Relaxed structures from a DFT study of a Si vacancy near the interface of SiO2 on Si0.5Ge0.5(001) strained to Si

They can include metastable forms and reference structures, such as a clean host or a free molecule. Learned potentials proposed many of the starting structures, and made any amorphous part.

A periodic cell (Ge44H6O69Si88, charge -3, net moment 1 μB), relaxed in HSE06:
207
Lattice="10.8886 0 0 0 10.8886 0 0.5626 0.159 30.5215" pbc="T T T"
O 2.856 8.16 0.143
O 8.359 2.672 0.267
Si 1.691 7.085 0.622
Si 1.318 1.242 0.728
Si 4.398 4.161 0.658
Si 3.925 9.319 0.657
Si 7.269 1.547 0.796
Si 7.503 7.36 0.793
Si 9.143 9.115 0.775
Si 9.427 3.782 0.871
Si 2.801 5.402 1.897
Si 8.303 5.5 2.025
Ge 0.134 8.233 1.993
Ge 5.613 8.231 1.971
Si 2.795 10.875 2.027
Ge 5.702 2.799 2.079
Si 8.269 10.826 2.142
Ge 0.092 2.627 2.195
Ge 4.194 6.774 3.344
Ge 4.196 1.387 3.395
Si 1.527 4.083 3.417
Si 7.007 4.168 3.5
Ge 9.702 6.795 3.459
Si 1.478 9.562 3.462
Si 6.867 9.562 3.511
Ge 9.602 1.272 3.595
Si 2.867 2.766 4.824
Si 2.86 8.188 4.775
Si 8.293 8.201 4.819
Si 8.296 2.773 4.89
Ge 0.169 5.403 4.881
Ge 5.543 5.437 4.865
Ge 5.525 10.906 4.908
Ge 0.137 10.821 4.966
Ge 1.534 1.393 6.281
Ge 6.942 1.408 6.302
Si 4.178 4.087 6.268
Si 9.656 4.068 6.283
Ge 1.556 6.834 6.252
Ge 6.961 6.835 6.253
Si 4.135 9.524 6.254
Si 9.593 9.491 6.3
Si 8.289 5.41 7.641
Ge 5.525 2.758 7.719
Ge 11.022 2.757 7.72
Si 2.845 5.416 7.668
Ge 0.146 8.207 7.683
Ge 5.559 8.222 7.666
Si 2.825 10.852 7.683
Si 8.301 10.889 7.681
Ge 9.633 6.784 9.044
Ge 9.696 1.283 9.145
Ge 4.052 1.426 9.122
Si 1.589 4.046 9.103
Si 6.97 4.091 9.075
Ge 4.184 6.804 9.083
Si 1.436 9.61 9.124
Si 6.935 9.574 9.07
Ge 11.034 5.379 10.431
Si 2.82 8.238 10.437
Si 8.311 8.213 10.413
Ge 5.511 10.923 10.445
Si 8.32 2.741 10.46
Ge 5.565 5.385 10.501
Ge 0.432 0.269 10.725
Si 2.545 2.55 10.66
Si 9.685 9.576 11.706
Si 4.108 3.983 11.775
Ge 1.531 6.784 11.842
Ge 7.005 6.821 11.842
Si 4.063 9.66 11.844
Ge 6.914 1.403 11.88
Si 9.761 3.971 11.865
Ge 0.538 2.468 12.97
Ge 5.545 8.297 13.148
Si 8.279 10.798 13.13
Ge 2.573 0.261 13.178
Si 2.92 5.384 13.214
Si 8.38 5.37 13.229
Ge 10.941 8.162 13.166
Ge 5.498 2.794 13.334
Ge 9.733 1.273 14.375
Si 1.473 9.453 14.521
Si 1.597 4.004 14.564
Ge 4.267 6.852 14.565
Si 6.926 9.555 14.61
Si 7.022 4.121 14.662
Ge 9.652 6.769 14.693
Ge 4.13 1.367 14.797
Si 8.405 2.621 15.84
Si 10.931 10.699 15.816
Si 2.8 8.154 15.924
Ge 11.159 5.361 15.995
Si 8.257 8.22 16.017
Ge 5.823 5.691 16.05
Ge 5.635 10.893 16.131
Si 3.03 3.001 16.179
O 1.065 0.807 16.633
Si 10.067 3.604 17.137
Si 7.35 1.16 17.342
Si 4.235 4.6 17.308
Si 1.845 6.552 17.334
Si 3.997 9.587 17.307
Si 9.426 9.742 17.298
Si 0.787 2.013 17.66
O 2.274 2.663 17.669
Ge 6.94 7.167 17.723
O 3.087 5.634 17.899
O 8.425 10.922 17.891
H 3.102 10.525 18.042
H 9.62 3.999 18.489
O 5.04 3.992 18.606
O 9.987 8.938 18.638
O 6.857 2.031 18.654
O 1.107 7.17 18.666
Si 5.346 8.54 18.844
O 11.207 1.309 19.055
Si 6.347 3.403 19.322
O 7.562 4.476 19.446
Si 10.643 7.657 19.372
O 9.603 6.407 19.474
Si 8.014 6.038 19.613
O 5.941 9.826 19.727
O 4.773 7.532 20.039
Si 10.914 1.272 20.616
O 5.862 3.073 20.827
O 11.065 8.149 20.87
O 9.328 1.206 21.007
O 0.655 2.607 21.247
O 7.755 6.345 21.224
Si 5.641 10.4 21.2
O 0.687 10.796 21.216
O 4.642 0.777 21.28
O 3.267 2.972 21.496
Si 4.587 7.679 21.63
Si 4.729 2.339 21.687
Si 10.926 9.441 21.812
O 7.032 10.902 21.839
O 1.607 4.965 21.933
O 3.066 7.271 22.007
Si 8.591 0.245 22.085
Si 1.805 3.346 22.079
O 4.939 9.207 22.058
O 9.344 9.704 22.074
O 5.546 6.701 22.488
Si 7.043 6.13 22.653
Si 2.345 6.088 22.826
O 6.997 4.573 23.129
O 5.222 2.54 23.225
O 0.758 9.169 23.23
O 8.749 0.907 23.549
O 1.597 2.828 23.595
O 3.479 5.266 23.635
O 1.345 6.718 23.922
O 7.754 6.962 23.86
Si 6.212 3.503 24.062
H 2.038 3.27 24.323
Si 0.674 8.097 24.422
O 10.043 7.779 24.792
O 7.222 2.56 24.897
Si 8.105 1.209 24.983
O 5.344 4.335 25.149
Si 3.942 5.12 25.16
Si 8.602 7.236 25.205
O 7.196 10.825 25.451
O 1.406 8.684 25.718
O 2.76 4.233 25.836
O 4.092 6.572 25.831
O 9.339 1.474 25.992
O 8.752 5.842 26.028
O 7.952 8.383 26.159
O 5.442 8.846 26.231
Si 6.886 9.573 26.44
H 2.853 10.631 26.41
O 0.786 2.692 26.672
Si 4.557 7.668 26.927
Si 2.149 9.453 26.928
Si 10.174 2.244 27.135
Si 2.057 3.575 27.135
O 9.382 3.627 27.469
Si 8.999 5.207 27.5
O 3.242 8.393 27.531
O 3.159 2.638 27.839
O 5.329 4.168 27.923
O 6.915 10.188 27.94
O 5.423 6.847 28.028
O 1.062 9.938 28.02
O 1.634 4.771 28.114
O 10.219 6.04 28.189
O 10.349 1.174 28.338
O 5.4 1.468 28.273
O 7.626 5.378 28.323
Si 4.602 2.846 28.54
Si 6.045 5.464 28.614
Si 6.165 0.243 29.031
Si 0.594 5.535 29.089
Si 11.026 10.766 29.069
O 9.925 9.767 29.706
O 1.421 6.717 29.803
O 5.098 10.222 29.834
H 7.773 7.29 29.88
O 7.252 0.929 29.99
O 4.439 3.17 30.108
O 10.882 4.476 30.126
O 5.774 5.393 30.206
O 1.006 0.363 30.321
H 2.483 2.315 30.28

A periodic cell (Ge44H6O69Si88, charge +2), relaxed in HSE06:
207
Lattice="10.8886 0 0 0 10.8886 0 0.5626 0.159 30.5215" pbc="T T T"
O 2.876 8.142 0.157
O 8.383 2.66 0.277
Si 4.404 4.149 0.62
Si 1.703 7.068 0.587
Si 3.942 9.305 0.635
Si 1.329 1.198 0.705
Si 9.147 9.092 0.744
Si 7.289 1.531 0.761
Si 9.455 3.771 0.849
Si 7.517 7.329 0.772
Si 2.814 5.389 1.871
Ge 5.633 8.213 1.94
Ge 5.72 2.787 2.04
Si 8.319 5.478 2.012
Ge 0.144 8.215 1.959
Si 2.808 10.842 2.024
Si 8.285 10.807 2.112
Ge 0.131 2.615 2.164
Ge 4.215 6.756 3.301
Ge 4.226 1.374 3.354
Si 1.554 4.065 3.386
Ge 9.725 6.778 3.429
Si 1.49 9.518 3.442
Ge 9.637 1.248 3.543
Si 7.022 4.139 3.472
Si 6.887 9.539 3.476
Si 2.884 8.148 4.747
Si 8.338 2.747 4.839
Si 2.903 2.754 4.786
Ge 0.186 5.371 4.838
Ge 5.559 5.423 4.822
Si 8.311 8.181 4.783
Ge 0.144 10.787 4.926
Ge 5.545 10.886 4.864
Ge 1.563 1.359 6.203
Ge 6.995 1.375 6.238
Si 4.206 4.081 6.234
Si 9.674 4.051 6.244
Ge 1.582 6.77 6.215
Ge 6.985 6.804 6.208
Si 4.159 9.499 6.202
Si 9.602 9.467 6.267
Ge 0.177 2.72 7.641
Ge 5.627 2.782 7.624
Si 8.312 5.391 7.609
Ge 11.026 8.129 7.604
Ge 5.581 8.201 7.606
Si 2.849 10.836 7.613
Si 2.879 5.388 7.669
Si 8.305 10.85 7.661
Ge 4.214 1.371 8.952
Ge 9.65 6.744 9.026
Si 1.491 9.489 8.988
Si 6.938 9.525 9.04
Ge 9.674 1.345 9.071
Si 1.553 4.02 9.066
Si 7.012 4.088 9.058
Ge 4.224 6.809 9.052
Ge 11.041 5.345 10.435
Si 2.843 8.229 10.418
Si 8.284 8.156 10.378
Ge 5.524 10.889 10.419
Si 2.91 2.661 10.451
Si 8.339 2.747 10.472
Ge 5.619 5.42 10.463
Ge 0.199 10.818 10.473
Ge 6.94 1.369 11.837
Si 4.211 4.07 11.826
Ge 1.575 6.737 11.8
Si 9.575 9.496 11.768
Si 3.929 9.789 11.799
Ge 1.879 1.022 11.891
Si 9.749 3.991 11.891
Ge 6.954 6.868 11.874
Ge 10.925 8.066 13.082
Ge 0.37 2.54 13.239
Si 2.925 5.393 13.247
Ge 5.421 8.405 13.156
Si 8.229 10.793 13.173
Ge 5.623 2.833 13.281
Si 8.372 5.42 13.276
Ge 9.626 1.247 14.48
Si 1.605 4.05 14.636
Ge 4.264 6.868 14.583
Si 6.881 9.547 14.64
Si 7.041 4.172 14.778
Ge 9.637 6.796 14.825
Si 1.164 9.151 14.764
Ge 4.435 1.687 15.045
Si 8.403 2.659 15.949
Si 10.871 10.737 15.921
Si 2.825 8.147 15.978
Ge 11.135 5.351 16.082
Ge 5.822 5.768 16.105
Si 8.206 8.251 16.088
Ge 5.613 10.851 16.2
Si 2.997 3.079 16.29
O 1.086 0.849 16.592
Si 10.09 3.588 17.259
Si 7.317 1.201 17.428
Si 4.251 4.692 17.411
Si 1.803 6.572 17.416
Si 3.936 9.618 17.389
Si 9.364 9.755 17.411
Si 0.808 1.97 17.742
O 2.294 2.645 17.733
Ge 6.936 7.191 17.823
O 8.36 10.941 17.945
O 3.064 5.684 17.958
H 3.009 10.577 18.039
H 9.641 4.007 18.595
O 6.777 2.066 18.679
O 5.043 4.057 18.661
O 1.067 7.251 18.678
O 9.933 8.95 18.703
Si 5.311 8.569 18.927
O 11.205 1.187 19.054
Si 6.329 3.436 19.416
O 7.57 4.484 19.435
O 9.601 6.418 19.482
Si 10.618 7.688 19.471
Si 8.032 6.025 19.711
O 5.892 9.88 19.722
O 4.74 7.539 20.055
Si 10.943 1.251 20.658
O 5.856 3.102 20.893
O 11.061 8.175 20.931
O 9.357 1.201 21.017
O 0.707 2.633 21.129
Si 5.644 10.423 21.245
O 4.655 0.8 21.309
O 7.762 6.329 21.276
O 0.73 10.797 21.267
O 3.276 2.991 21.52
Si 4.568 7.677 21.677
Si 4.721 2.352 21.768
O 7.067 10.892 21.803
O 1.607 4.987 21.904
Si 10.958 9.463 21.915
O 3.047 7.282 22.02
Si 8.609 0.268 22.13
Si 1.796 3.37 22.065
O 4.954 9.205 22.061
O 9.378 9.735 22.144
O 5.54 6.68 22.472
Si 7.027 6.114 22.723
Si 2.334 6.085 22.847
O 6.991 4.554 23.159
O 5.227 2.531 23.287
O 0.809 9.169 23.3
O 1.509 2.824 23.549
O 8.718 0.974 23.561
O 3.476 5.259 23.632
O 1.332 6.699 23.94
O 7.716 6.968 23.901
Si 6.213 3.504 24.133
H 1.933 3.222 24.314
Si 0.671 8.07 24.477
O 10.021 7.77 24.76
Si 8.093 1.211 25.026
O 7.212 2.566 24.976
O 5.337 4.365 25.179
Si 3.916 5.118 25.171
Si 8.6 7.229 25.235
O 7.196 10.806 25.443
O 2.744 4.199 25.814
O 4.042 6.569 25.848
O 1.369 8.613 25.803
O 9.333 1.441 26.031
O 8.759 5.826 26.037
O 7.968 8.373 26.194
O 5.45 8.821 26.21
Si 6.886 9.554 26.433
H 2.824 10.608 26.362
O 0.781 2.664 26.671
Si 4.554 7.663 26.925
Si 2.156 9.441 26.946
Si 2.05 3.551 27.121
Si 10.174 2.229 27.153
O 9.391 3.613 27.498
Si 8.999 5.19 27.506
O 3.269 8.413 27.564
O 3.151 2.623 27.845
O 5.322 4.16 27.931
O 6.908 10.17 27.938
O 5.425 6.84 28.026
O 1.637 4.756 28.101
O 1.107 9.95 28.071
O 10.209 6.03 28.213
O 5.405 1.465 28.279
O 7.629 5.364 28.339
O 10.362 1.177 28.38
Si 4.595 2.836 28.527
Si 6.046 5.458 28.597
Si 6.171 0.236 29.009
Si 0.605 5.526 29.063
Si 11.027 10.756 29.076
O 9.92 9.734 29.695
O 1.436 6.708 29.791
H 7.785 7.238 29.869
O 5.111 10.23 29.851
O 7.265 0.908 29.986
O 4.428 3.151 30.111
O 10.929 4.481 30.149
H 2.512 2.225 30.233
O 5.777 5.391 30.205
O 0.944 0.315 30.403

A periodic cell (Ge44H6O69Si88, charge -2), relaxed in HSE06:
207
Lattice="10.8886 0 0 0 10.8886 0 0.5626 0.159 30.5215" pbc="T T T"
O 2.831 8.17 0.153
O 8.336 2.682 0.272
Si 1.668 7.092 0.623
Si 1.287 1.256 0.741
Si 4.378 4.166 0.662
Si 3.9 9.331 0.658
Si 7.247 1.556 0.796
Si 7.477 7.372 0.798
Si 9.121 9.127 0.78
Si 9.407 3.791 0.87
Si 2.777 5.411 1.901
Si 8.281 5.51 2.023
Ge 0.112 8.242 1.997
Ge 5.585 8.243 1.975
Si 2.769 10.887 2.031
Ge 5.683 2.808 2.084
Si 8.243 10.836 2.148
Ge 0.052 2.633 2.214
Ge 4.165 6.787 3.349
Ge 4.17 1.402 3.393
Si 1.499 4.093 3.418
Si 6.986 4.179 3.502
Ge 9.678 6.804 3.458
Si 1.452 9.575 3.465
Si 6.838 9.573 3.514
Ge 9.559 1.282 3.615
Si 2.844 2.781 4.825
Si 2.833 8.205 4.782
Si 8.267 8.21 4.815
Ge 5.489 0.03 4.906
Si 8.253 2.784 4.911
Ge 0.143 5.411 4.88
Ge 5.521 5.449 4.863
Ge 0.107 10.83 4.97
Ge 1.509 1.406 6.275
Ge 6.878 1.422 6.32
Si 4.154 4.105 6.268
Si 9.633 4.075 6.284
Ge 6.937 6.846 6.25
Ge 1.523 6.851 6.251
Si 4.105 9.544 6.264
Si 9.559 9.501 6.296
Si 8.265 5.417 7.632
Ge 11.001 2.763 7.719
Si 2.838 5.455 7.657
Ge 5.537 8.24 7.659
Ge 10.998 8.217 7.683
Si 2.785 10.871 7.695
Si 8.253 10.893 7.666
Ge 5.463 2.778 7.757
Ge 9.595 6.795 9.039
Ge 9.647 1.286 9.112
Si 1.552 4.106 9.071
Si 6.958 4.1 9.072
Ge 4.169 6.838 9.089
Si 1.406 9.613 9.125
Si 6.899 9.589 9.072
Ge 3.988 1.425 9.179
Ge 11.017 5.414 10.428
Si 8.274 8.213 10.404
Ge 5.497 0.06 10.468
Si 8.314 2.746 10.452
Ge 5.584 5.426 10.48
Si 2.798 8.262 10.451
Ge 0.31 0.219 10.691
Si 2.564 2.729 10.685
Si 9.645 9.546 11.716
Si 9.84 3.905 11.827
Si 4.171 4.058 11.811
Ge 6.927 1.411 11.889
Ge 1.535 6.788 11.85
Ge 7.016 6.814 11.858
Si 4.035 9.7 11.852
Ge 0.781 2.343 12.829
Si 8.288 10.803 13.141
Si 8.439 5.326 13.217
Si 2.955 5.426 13.233
Ge 10.939 8.155 13.167
Ge 5.542 8.318 13.164
Ge 2.584 0.262 13.308
Ge 5.528 2.806 13.345
Ge 9.83 1.258 14.3
Si 1.679 3.953 14.515
Ge 4.301 6.864 14.596
Si 1.458 9.425 14.555
Si 6.952 9.548 14.621
Si 7.069 4.111 14.665
Ge 9.674 6.745 14.693
Ge 4.182 1.388 14.832
Si 8.479 2.592 15.786
Si 10.932 10.699 15.829
Ge 0.314 5.304 15.936
Si 2.827 8.157 15.942
Si 8.277 8.197 16.025
Ge 5.867 5.683 16.057
Ge 5.659 10.875 16.141
Si 3.065 3.005 16.203
O 1.072 0.82 16.622
Si 10.09 3.596 17.123
Si 7.39 1.159 17.314
Si 4.273 4.602 17.32
Si 1.863 6.528 17.311
Si 4.01 9.595 17.326
Si 9.439 9.729 17.304
Si 0.802 2.01 17.674
O 2.289 2.663 17.672
Ge 6.957 7.162 17.743
O 3.12 5.641 17.886
O 8.43 10.904 17.886
H 3.116 10.548 18.042
H 9.603 4.037 18.442
O 6.902 2.062 18.596
O 5.072 4.008 18.62
O 1.095 7.13 18.626
O 10.007 8.927 18.633
Si 5.354 8.536 18.862
O 11.216 1.298 19.057
Si 6.38 3.4 19.324
Si 10.66 7.644 19.37
O 7.59 4.476 19.465
O 9.615 6.402 19.483
Si 8.031 6.037 19.638
O 5.952 9.822 19.732
O 4.77 7.529 20.041
Si 10.932 1.265 20.625
O 5.896 3.025 20.813
O 11.107 8.144 20.853
O 9.346 1.202 21.015
O 0.681 2.604 21.238
O 7.764 6.357 21.237
Si 5.652 10.392 21.211
O 0.706 10.789 21.216
O 4.644 0.762 21.285
O 3.291 2.978 21.468
Si 4.587 7.67 21.638
Si 4.742 2.328 21.68
Si 10.943 9.43 21.806
O 7.045 10.901 21.835
O 1.62 4.961 21.93
O 3.066 7.269 22.014
O 9.355 9.686 22.041
Si 8.607 0.23 22.086
Si 1.832 3.343 22.071
O 4.955 9.195 22.063
O 5.544 6.684 22.482
Si 7.045 6.129 22.664
Si 2.347 6.083 22.835
O 7.005 4.569 23.124
O 5.226 2.543 23.216
O 0.755 9.156 23.23
O 8.767 0.866 23.559
O 1.637 2.811 23.582
O 3.481 5.261 23.644
O 1.342 6.71 23.927
O 7.739 6.965 23.874
Si 6.219 3.5 24.058
H 2.074 3.249 24.316
Si 0.666 8.087 24.427
O 10.035 7.767 24.794
O 7.233 2.55 24.876
Si 8.109 1.197 24.983
O 5.352 4.33 25.149
Si 3.948 5.112 25.168
Si 8.592 7.237 25.217
O 7.187 10.826 25.46
O 1.392 8.68 25.723
O 2.77 4.221 25.845
O 4.094 6.565 25.839
O 9.335 1.472 25.996
O 8.734 5.842 26.042
O 7.948 8.388 26.17
O 5.435 8.845 26.236
Si 6.877 9.573 26.447
H 2.837 10.63 26.416
O 0.773 2.698 26.671
Si 4.548 7.668 26.931
Si 2.136 9.449 26.932
Si 10.164 2.247 27.137
Si 2.043 3.579 27.139
O 9.37 3.626 27.48
Si 8.979 5.204 27.51
O 3.23 8.39 27.534
O 3.13 2.639 27.867
O 5.299 4.175 27.933
O 6.898 10.189 27.949
O 5.412 6.854 28.041
O 1.05 9.93 28.032
O 1.613 4.783 28.108
O 10.192 6.041 28.21
O 10.342 1.179 28.343
O 5.381 1.474 28.278
O 7.606 5.368 28.338
Si 4.58 2.849 28.55
Si 6.025 5.466 28.621
Si 6.145 0.248 29.032
Si 0.576 5.537 29.091
Si 11.017 10.771 29.07
O 9.912 9.78 29.72
O 1.4 6.72 29.811
O 5.077 10.233 29.841
H 7.744 7.3 29.886
O 7.228 0.933 29.999
O 4.425 3.168 30.122
O 10.881 4.475 30.139
O 5.753 5.399 30.216
O 0.999 0.372 30.324
H 2.451 2.357 30.32

A periodic cell (Ge44H6O69Si88, charge -4), relaxed in HSE06:
207
Lattice="10.8886 0 0 0 10.8886 0 0.5626 0.159 30.5215" pbc="T T T"
O 2.863 8.155 0.137
O 8.365 2.666 0.264
Si 1.698 7.082 0.628
Si 1.333 1.238 0.731
Si 4.402 4.156 0.666
Si 3.932 9.311 0.664
Si 7.275 1.545 0.803
Si 7.513 7.355 0.802
Si 9.148 9.11 0.778
Si 9.43 3.775 0.88
Si 2.802 5.393 1.897
Si 8.306 5.49 2.032
Ge 0.137 8.229 1.998
Ge 5.618 8.222 1.978
Si 2.802 10.864 2.031
Ge 5.706 2.794 2.086
Si 8.273 10.819 2.143
Ge 0.102 2.62 2.194
Ge 4.196 6.761 3.349
Ge 4.201 1.377 3.402
Si 1.531 4.076 3.422
Si 7.011 4.16 3.508
Ge 9.704 6.79 3.465
Si 1.486 9.552 3.468
Si 6.872 9.557 3.516
Ge 9.606 1.268 3.593
Si 2.867 2.757 4.829
Si 2.865 8.175 4.782
Si 8.298 8.198 4.824
Si 8.304 2.77 4.89
Ge 0.173 5.398 4.889
Ge 5.541 5.425 4.876
Ge 5.532 10.897 4.917
Ge 0.142 10.816 4.966
Ge 1.538 1.385 6.291
Ge 6.956 1.404 6.308
Si 4.172 4.07 6.279
Si 9.656 4.062 6.29
Ge 1.564 6.822 6.268
Ge 6.963 6.831 6.256
Si 4.137 9.513 6.259
Si 9.603 9.488 6.304
Si 8.286 5.406 7.647
Ge 5.525 2.737 7.723
Ge 11.021 2.75 7.731
Si 2.831 5.38 7.69
Ge 0.157 8.21 7.691
Ge 5.56 8.21 7.676
Si 2.835 10.842 7.689
Si 8.314 10.885 7.69
Ge 9.637 6.787 9.04
Ge 4.046 1.421 9.134
Si 1.581 4.008 9.148
Si 6.96 4.082 9.077
Ge 4.18 6.776 9.081
Si 1.451 9.608 9.14
Si 6.944 9.569 9.072
Ge 9.702 1.282 9.168
Ge 11.014 5.373 10.438
Si 2.834 8.218 10.434
Si 8.319 8.215 10.415
Ge 5.511 10.904 10.443
Si 8.312 2.75 10.466
Ge 5.55 5.362 10.512
Si 2.495 2.473 10.723
Ge 0.468 0.289 10.754
Si 9.694 9.584 11.712
Si 4.079 3.957 11.786
Ge 1.526 6.778 11.837
Ge 6.996 6.824 11.839
Si 4.094 9.609 11.849
Ge 6.906 1.398 11.877
Si 9.698 4.022 11.889
Ge 0.496 2.55 12.876
Ge 2.601 0.246 13.064
Ge 5.566 8.283 13.145
Si 8.287 10.811 13.134
Si 2.905 5.378 13.22
Si 8.338 5.399 13.231
Ge 10.95 8.167 13.17
Ge 5.487 2.783 13.339
Ge 9.754 1.315 14.342
Si 1.547 4.012 14.549
Si 1.507 9.479 14.485
Ge 4.262 6.856 14.559
Si 6.924 9.564 14.607
Si 7.007 4.123 14.66
Ge 9.645 6.776 14.689
Ge 4.105 1.336 14.769
Si 8.401 2.624 15.826
Si 10.942 10.714 15.772
Si 2.792 8.16 15.917
Ge 11.149 5.378 16.004
Ge 5.808 5.688 16.048
Si 8.252 8.225 16.008
Si 3.006 2.994 16.136
Ge 5.635 10.907 16.13
O 1.054 0.788 16.657
Si 10.058 3.609 17.13
Si 7.361 1.163 17.332
Si 4.217 4.585 17.284
Si 1.844 6.554 17.331
Si 3.995 9.593 17.301
Si 9.437 9.748 17.263
Si 0.782 2.021 17.648
O 2.27 2.668 17.646
Ge 6.932 7.171 17.708
O 3.078 5.62 17.896
O 8.451 10.934 17.879
H 3.105 10.522 18.055
H 9.617 3.982 18.493
O 5.026 3.962 18.58
O 10.011 8.947 18.609
O 6.873 2.025 18.661
O 1.123 7.167 18.682
Si 5.346 8.544 18.833
O 11.216 1.344 19.068
Si 6.34 3.4 19.302
O 7.545 4.486 19.439
Si 10.646 7.664 19.353
O 9.598 6.419 19.465
Si 8.007 6.048 19.594
O 5.947 9.826 19.729
O 4.78 7.537 20.041
Si 10.908 1.287 20.618
O 5.85 3.084 20.815
O 11.054 8.158 20.86
O 9.32 1.215 21.007
O 7.756 6.346 21.216
Si 5.638 10.405 21.194
O 0.675 10.807 21.218
O 4.636 0.781 21.275
O 0.638 2.614 21.282
O 3.257 2.97 21.503
Si 4.594 7.686 21.627
Si 4.725 2.345 21.675
Si 10.915 9.447 21.801
O 7.023 10.915 21.845
O 1.608 4.973 21.934
O 3.073 7.277 22.01
Si 8.584 0.253 22.081
Si 1.8 3.353 22.091
O 4.939 9.215 22.061
O 9.333 9.709 22.068
O 5.552 6.713 22.495
Si 7.05 6.135 22.644
Si 2.348 6.095 22.824
O 6.998 4.578 23.126
O 5.223 2.545 23.214
O 0.746 9.174 23.222
O 8.751 0.906 23.549
O 1.599 2.852 23.614
O 3.479 5.27 23.637
O 1.346 6.726 23.919
O 7.77 6.96 23.853
Si 6.213 3.506 24.053
H 2.051 3.295 24.336
Si 0.676 8.106 24.416
O 10.05 7.784 24.805
O 7.221 2.561 24.89
Si 8.107 1.212 24.982
O 5.344 4.334 25.145
Si 3.945 5.123 25.16
Si 8.607 7.237 25.204
O 7.198 10.828 25.454
O 1.422 8.698 25.703
O 2.763 4.241 25.841
O 4.1 6.576 25.828
O 9.342 1.48 25.988
O 8.755 5.843 26.028
O 7.95 8.383 26.153
O 5.444 8.85 26.238
Si 6.889 9.575 26.444
H 2.87 10.63 26.419
O 0.791 2.693 26.674
Si 4.562 7.667 26.931
Si 2.155 9.454 26.927
Si 10.178 2.245 27.136
Si 2.062 3.576 27.141
O 9.386 3.628 27.465
Si 9.005 5.209 27.501
O 3.241 8.387 27.529
O 3.17 2.637 27.833
O 5.339 4.164 27.92
O 6.924 10.187 27.942
O 5.427 6.842 28.026
O 1.061 9.937 28.01
O 1.638 4.767 28.122
O 10.229 6.04 28.182
O 10.352 1.17 28.332
O 5.403 1.46 28.269
O 7.631 5.378 28.321
Si 4.612 2.842 28.541
Si 6.05 5.459 28.619
Si 6.17 0.24 29.038
Si 0.596 5.535 29.097
Si 11.031 10.765 29.07
O 9.933 9.765 29.705
O 1.426 6.717 29.802
O 5.106 10.215 29.834
H 7.776 7.287 29.888
O 7.256 0.933 29.989
O 4.45 3.166 30.105
O 10.874 4.478 30.126
O 5.778 5.388 30.206
O 1.022 0.366 30.309
H 2.498 2.308 30.279
